First-principles data

According to r²SCAN, Zn$_2$Pb$_6$S$_3$Se$_5$ (space group Pm, No. 6) has a computed minimum vertical band gap of 0.988 eV.